{"formula": "thermal ALD of Mo on Mo(111) from MoCl4, then N2H4", "case": "doses: 10 Pa for 2 s then 100 Pa for 10 s, with 5 s purges", "xc": "a mean-field microkinetic model on RPBE//rev-vdW-DF2 (worse than guessing on published processes)", "remark": "this model missed its lab check; saturation is unsure, as dense layers rebuild the surface; self-limited growth", "net Mo deposition per ALD cycle at 300 °C [atoms/nm²]": 0.40}